Calculated properties

## strontium platinum arsenide (SrPt2As2) (P21/c, #14)
r2SCAN results
second-order elastic constant C44: 30.2 GPa
second-order elastic constant C55: 41.0 GPa
second-order elastic constant C66: 33.9 GPa
second-order elastic constant C15: 1.6 GPa
second-order elastic constant C25: -2.7 GPa
second-order elastic constant C35: -3.9 GPa

## yttrium silver selenide (Y4AgSe3) (Cmmm, #65)
r2SCAN results
second-order elastic constant C11: 110 GPa
second-order elastic constant C12: 31.6 GPa
second-order elastic constant C13: 79.8 GPa
second-order elastic constant C22: 159 GPa
second-order elastic constant C23: 23.5 GPa
second-order elastic constant C33: 124 GPa

## Ni4Pt7 intermetallic (P-1, #2)
r2SCAN results
second-order elastic constant C24: 3.8 GPa
second-order elastic constant C25: 5.7 GPa
second-order elastic constant C26: -19.2 GPa
second-order elastic constant C34: -17.5 GPa
second-order elastic constant C35: 5.4 GPa
second-order elastic constant C36: 24.3 GPa

## Sr2PtAgIn4 intermetallic (Amm2, #38)
r2SCAN results
second-order elastic constant C44: 22.1 GPa
second-order elastic constant C55: 22.5 GPa
second-order elastic constant C66: 48.7 GPa

## strontium gallium oxide (SrGa4O7) (C2/c, #15)
r2SCAN results
second-order elastic constant C44: 43.1 GPa
second-order elastic constant C55: 36.8 GPa
second-order elastic constant C66: 21.4 GPa
second-order elastic constant C15: 7.7 GPa
second-order elastic constant C25: 3.8 GPa
second-order elastic constant C35: -4.6 GPa

## sodium cobalt oxide (Na4CoO4) (P-1, #2)
r2SCAN+U results
second-order elastic constant C11: 104 GPa
second-order elastic constant C12: 36.6 GPa
second-order elastic constant C13: 37.6 GPa
second-order elastic constant C22: 101 GPa
second-order elastic constant C23: 40.8 GPa
second-order elastic constant C33: 94.6 GPa

## V4Co5 (I4/mmm)
r2SCAN results
second-order elastic constant C11: 331 GPa
second-order elastic constant C12: 130 GPa
second-order elastic constant C13: 163 GPa
second-order elastic constant C33: 191 GPa
second-order elastic constant C44: 128 GPa
second-order elastic constant C66: 63.1 GPa

## barium copper nitride (Ba6CuN2) (C2/m, #12)
r2SCAN+rVV10 results
second-order elastic constant C11: 14.5 GPa
second-order elastic constant C12: 12.7 GPa
second-order elastic constant C13: 6.2 GPa
second-order elastic constant C22: 26.9 GPa
second-order elastic constant C23: 15.3 GPa
second-order elastic constant C33: 25.2 GPa